First-principles data

FeCo8Ni23 [P4/mmm] was studied in DFT (r2SCAN), where its crystallographic density D_x equals 9.11 g cm⁻³, its decomposition energy (negative if stable) equals 35 meV/atom, its E_coh equals 4.67 eV per atom and its DOS(E_F) equals 1.13 per eV per atom.

Ca2VO3 (calcium vanadium oxide) [C2/m, monoclinic] was studied in r²SCAN+U, where its crystallographic density D_x equals 4.03 g cm⁻³ and its decomposition energy (negative if stable) equals 35 meV/atom.

Heusler SnPd2Y was studied in DFT (PBEsol), where its crystallographic density D_x equals 9.31 g cm⁻³, its decomposition energy (negative if stable) equals 21 meV/atom and its DOS(E_F) equals 0.48 per eV per atom.

Within DFT (r2SCAN), NbNi2B2 [Pmmn] is found to have a crystallographic density D_x of 7.63 g cm⁻³, a decomposition energy (negative if stable) of 227 meV/atom, an E_coh of 5.96 eV per atom and a DOS(E_F) of 0.47 per eV per atom.

Within DFT (r2SCAN), intermetallic FeCo5Al4 [P4/mmm, tetragonal] is found to have a crystallographic density D_x of 6.70 g cm⁻³, a decomposition energy (negative if stable) of 16 meV/atom, an E_coh of 4.72 eV per atom and a DOS(E_F) of 0.22 per eV per atom.

Within DFT (r2SCAN), Y3GaN2 [P63/mmc] is found to have a crystallographic density D_x of 5.59 g cm⁻³, a decomposition energy (negative if stable) of 117 meV/atom, an E_coh of 5.57 eV per atom and a DOS(E_F) of 0.33 per eV per atom.

Within DFT (r2SCAN), intermetallic Zr2Al3 [Cmmm, orthorhombic] is found to have a crystallographic density D_x of 4.73 g cm⁻³, an E_coh of 4.94 eV per atom and a DOS(E_F) of 0.505 per eV per atom. As measured, Zr2Al3 (Fdd2) has a density of 4.7 g/cm³ (X-ray density).

Within DFT (r2SCAN), magnesium sulfide (MgS) [F-43m, cubic] is found to have a crystallographic density D_x of 2.06 g cm⁻³, a decomposition energy (negative if stable) of 31 meV/atom and an E_coh of 3.98 eV per atom. In the lab, MgS (Fm-3m) shows a density of 2.68 g/cm³ (pycnometry) and a cohesive energy of 185 kcal/mol (six-coordinate structure).

MnIn3Al8Sb12 [P1] was studied in r²SCAN+rVV10, where its crystallographic density D_x equals 4.71 g cm⁻³, its decomposition energy (negative if stable) equals 43 meV/atom, its E_coh equals 3.31 eV per atom and its DOS(E_F) equals 0.19 per eV per atom.

intermetallic MoZn3 [Pm-3m, cubic] was studied in DFT (r2SCAN), where its crystallographic density D_x equals 8.66 g cm⁻³, its decomposition energy (negative if stable) equals -42 meV/atom, its E_coh equals 2.59 eV per atom and its DOS(E_F) equals 0.21 per eV per atom.

Within DFT (r2SCAN), cubic double perovskite strontium aluminum niobate is found to have a crystallographic density D_x of 5.50 g cm⁻³, a decomposition energy (negative if stable) of -47 meV/atom and an E_coh of 6.36 eV per atom.

Sc4Rh7Ge6 [Im-3m] was studied in DFT (r2SCAN), where its crystallographic density D_x equals 8.28 g cm⁻³, its decomposition energy (negative if stable) equals -62 meV/atom, its E_coh equals 5.54 eV per atom and its DOS(E_F) equals 0.44 per eV per atom. In the lab, it shows a density of 8.269 g/cm³ (U4Re7Si6 type, 293 K).

Within DFT (r2SCAN), intermetallic SrPdCd2 [Cmcm, orthorhombic] is found to have a crystallographic density D_x of 7.23 g cm⁻³, a decomposition energy (negative if stable) of -12 meV/atom, an E_coh of 2.53 eV per atom and a DOS(E_F) of 0.55 per eV per atom.

Within DFT (r2SCAN), kotoite-type nickel orthoborate is found to have a crystallographic density D_x of 4.91 g cm⁻³, a decomposition energy (negative if stable) of -9 meV/atom and an E_coh of 5.76 eV per atom.

Within DFT (r2SCAN), Mg3(PO4)2 [R-3m] is found to have a crystallographic density D_x of 3.44 g cm⁻³, a decomposition energy (negative if stable) of 94 meV/atom and an E_coh of 5.43 eV per atom. Experiment gives Mg3(PO4)2 (farringtonite, P21/c) a density of 2.76 g/cm³ (calculated from X-ray cell).

Within DFT (r2SCAN), HfZr2SnO8 (hafnium zirconium tin oxide) [P2, monoclinic] is found to have a crystallographic density D_x of 6.86 g cm⁻³, a decomposition energy (negative if stable) of 43 meV/atom and an E_coh of 6.89 eV per atom.